Computed values

Compound & Space group & Case & Functional & Remark & Result \\
\hline
titanium iridium germanide (TiIrGe) & Pnma, No. 62 & (001)-oriented surface, terminated by Ti over Ge & r2SCAN meta-GGA & - & surface energy 2.21 J m⁻² \\
(Al0.9375Y0.0625)2O3 & R-3c, No. 167 & random substitutional alloy & r2SCAN meta-GGA & - & energy of mixing 49.6 meV atom⁻¹; mixing enthalpy interaction parameter 2.116 eV per shared site; density 4.13 g cm⁻³; relative volume deviation from Vegard's law 0.0 % \\
Pt2ZrIn intermetallic & Fm-3m, No. 225 & (111)-oriented surface, terminated by In over Pt & r2SCAN meta-GGA & - & work function φ 4.11 eV \\
mercury cadmium telluride (Hg2CdTe3) & Cc, No. 9 & Hg vacancy, site 4a at 0 0.08 0, in the growth that favours it most & r2SCAN+rVV10 with HSE06 band edges & further charges may be stable & formation energy (EF = Eg/2) 1.13 eV \\
stannite CuZn2GaS4 & - & Zn-site Al & r2SCAN with HSE06 band edges & - & unpaired-electron count n_unp at a net charge of +1 0.00; unpaired-electron count n_unp at a net charge of 0 1; unpaired-electron count n_unp at a net charge of -1 0.00 \\
beta-Sr2SiO4 & - & hole self-trapping & r2SCAN meta-GGA & - & self-trapping energy 1.06 eV; level energy relative to the VBM (E − E_VBM) 2.66 eV; strain energy of the distorted lattice 1.60 eV \\
hafnium sulfide (HfS2) & P6_3/mmc, No. 194 & hole self-trapping & r2SCAN+rVV10 & no self-trapped carrier was found & self-trapping energy 0.00 eV \\
o-HfO2 & Pca2_1, No. 29 & Hf-site Mg next to Hf-site Mg & PBE0 & the host may rearrange around Mg_Hf–Mg_Hf(0); the host may rearrange around Mg_Hf(0) & association energy (positive = bound) for (Mg_Hf-Mg_Hf)^{×} from Mg_Hf^{×} + Mg_Hf^{×} 1.49 eV \\
MgRhTeO6 & P-31c & (10-10) surface, ending in TeO2 (out of RhTeO4) over RhO2 (out of RhTeO4) and Mg2O4 & r2SCAN meta-GGA & - & work function φ 5.66 eV \\
In3TeBr7 & Cm, No. 8 & - & r2SCAN+rVV10 & - & minimum indium–bromine bond distance d_min 2.69 Å; minimum indium–tellurium bond distance d_min 2.82 Å \\
bismuth indium sulfide (Bi3In5S12) & C2/m, No. 12 & (100)-oriented surface, terminated by S over S and In, from the bulk band edges & r2SCAN meta-GGA & - & EA 4.86 eV \\
CdSb2F12 & P-1, No. 2 & - & r2SCAN+rVV10 & - & E_exfol 17.3 meV/Å²; exfoliation energy 29 meV atom⁻¹; single-layer ionization energy (IE) 11.25 eV \\